Calculated properties

PET-OMAD-S (machine-learned potential) run on YCu3As2 (P-3m1, trigonal) finished: ΔEf = -0.49 eV/atom
HSE06 hybrid DFT run on SrCaCu2Ga2 (P-3m1, trigonal) (remark: doubtful: it includes the strain energy of another functional's geometry) finished: ΔEf = -0.27 eV/atom
HSE06 hybrid DFT run on In3AlSbAs3 (Cm, monoclinic) finished: ΔEf = -0.36 eV/atom
HSE06 hybrid DFT run on NbNi2Zn3 (P4/mmm, tetragonal) finished: ΔEf = -0.18 eV/atom
optB88-vdW run on LaRhP (I41md, tetragonal) finished: ΔEf = -1.30 eV/atom
PET-OMAD-S+D3(BJ) (machine-learned potential) run on SiGe3S4Se4 (P1, triclinic) finished: ΔEf = -0.37 eV/atom
SCAN run on LaIrGa3 (I4mm, tetragonal) (remark: doubtful: it includes the strain energy of another functional's geometry) finished: ΔEf = -0.80 eV/atom
r²SCAN+SOC run on OsPdBi (F-43m, cubic) finished: ΔEf = 0.88 eV/atom